wurtzite-derived Mg2SbN3 (space group Cmc21), (010) surface | the study of adsorption in HSE06+D4 (starting from r²SCAN+rVV10's structures) | adsorption energy of S by HSE06+D4: -0.44 eV